DFT results

3C-silicon carbide, Br interstitial migration, 1- charge state; DFT-r2SCAN (remark: The final single points moved r2SCAN's barrier by -0.14 eV, so it depends on the k-points, or on which electronic state a run finds); migration barrier for 3D percolation 1.16 eV
BN, H migration by the interstitial mechanism, zinc-blende, charge -1; DFT-HSE06 (remark: this method missed its lab check); migration energy Em for 3D transport 1.37 eV
bixbyite yttria, Mg–vacancy pair moving on the Y sublattice, 4- charge state; RPA+ on r2SCAN's orbitals (remark: The guest and the vacancy have formal charges of one sign, so they may repel, and be kept together only by the definition; this method missed its lab check); migration energy Em for 3D transport 2.40 eV
AlAs, K migration by the interstitial mechanism, zinc-blende, charge +1; DFT-HSE06; migration energy Em for 3D transport 1.17 eV
Al2O3, Na migration by the interstitial mechanism, θ-phase, charge +1; DFT-r2SCAN (remark: this method missed its lab check); diffusion barrier along [0 1 0] 0.37 eV
ordered ferroelectric HZO, Zn interstitial migration, 2+ charge state; CCSD(T) embedded in RPA+ (remark: this method missed its lab check); diffusion barrier along [1 0 0] 1.68 eV
Si2N2O, He migration by the interstitial mechanism, orthorhombic, charge 0; DFT-HSE06 (remark: this method missed its lab check); diffusion barrier along [0 0 1] 0.23 eV
CdTe (space group F-43m), Cl migration by the interstitial mechanism, zinc-blende, charge -1; DFT-HSE06; migration barrier for 3D percolation 0.81 eV
InP, Ni migration by the interstitial mechanism, zinc-blende, charge 0; CCSD(T) embedded in RPA+; migration energy Em for 3D transport 0.75 eV
β-gallium(III) oxide, He interstitial migration, neutral charge state; DFT-r2SCAN (remark: this method missed its lab check); diffusion barrier along [0 1 0] 0.60 eV
diamond-cubic silicon, Cu interstitial migration, 1+ charge state; DFT-HSE06; migration barrier for 3D percolation 0.15 eV
zincblende gallium arsenide, Br interstitial migration, 1+ charge state; DFT-HSE06 (remark: not checked against measurements); migration energy Em for 3D transport 1.16 eV
polar orthorhombic hafnia, Al interstitial migration, 3+ charge state; DFT-r2SCAN (remark: 1 of the search's elastic bands or relaxations gave no result, which could hide a lower path; this method missed its lab check); diffusion barrier along [0 0 1] 2.13 eV
bulk 2H-tungsten diselenide, F interstitial migration, 1- charge state; DFT-r2SCAN (remark: r2SCAN's barrier changed by -0.10 eV from the smaller supercell to the larger, so it may not be converged in the cell's size; this method missed its lab check); energy barrier for diffusion within the (0 0 1) plane 1.36 eV
wurtzite zinc oxide, F interstitial migration, 1- charge state; DFT-r2SCAN; migration energy barrier Em parallel to the (0 0 1) plane 0.72 eV; Em (3D, upper bound) 0.83 eV
rocksalt magnesium oxide, N–vacancy pair moving on the O sublattice, 1+ charge state; DFT-r2SCAN; migration barrier for 3D percolation 2.52 eV; max. ETS over solute jumps 2.52 eV
rocksalt titanium nitride, Mn–vacancy pair moving on the Ti sublattice; DFT-r2SCAN; migration barrier for 3D percolation 3.47 eV; max. ETS over solute jumps 1.76 eV
diamond-cubic carbon, Ru interstitial migration, neutral charge state, unpaired electrons: 2; DFT-r2SCAN (remark: If the spin changes on the way, to 0 unpaired electrons, the barrier in r2SCAN could be as low as 4.01 eV; If the spin changes on the way, to 0 unpaired electrons, the barrier in HSE06 could be as low as 3.85 eV); migration barrier for 3D percolation 4.20 eV
As₇In₈P (space group F-43m, #216), In interstitial migration, ion charge: 3, path: the easiest; r2SCAN+rVV10 on a learned potential's paths; barrier height for migration 0.84 eV
monoclinic zirconium dioxide, S interstitial migration, 2+ charge state; DFT-HSE06; migration energy barrier Em parallel to the (1 0 0) plane 2.32 eV
3R-molybdenum diselenide, Se interstitial migration, path: the easiest; HSE06 on a learned potential's paths; barrier height for migration 1.13 eV
wurtzite aluminum nitride, C–vacancy pair moving on the N sublattice, 2+ charge state; DFT-HSE06 (remark: r2SCAN's value in the smaller cell, where this and the later corrections are taken, differs from the larger cell's by 0.22 eV; this method missed its lab check); energy barrier for diffusion within the (0 0 1) plane 3.39 eV
ordered crystalline IGZO, H interstitial migration, 1+ charge state; CCSD(T) embedded in RPA+ (remark: this method missed its lab check); diffusion barrier along [0 1 0] 0.43 eV
fcc aluminum, Si–vacancy pair moving on the Al sublattice; DFT-r2SCAN; migration barrier for 3D percolation 0.70 eV; max. ETS over solute jumps 0.63 eV; activation energy of diffusion 1.42 eV; formation energy ΔEf per vacancy 0.79 eV; binding energy of the solute-vacancy pair (positive when bound) 0.07 eV; vs lab value: Al (Fm-3m): activation energy of diffusion = 1.3235 eV (for Si)
bixbyite scandia, Al–vacancy pair moving on the Sc sublattice, 3- charge state; DFT-HSE06; migration barrier for 3D percolation 2.13 eV; max. ETS over solute jumps 2.06 eV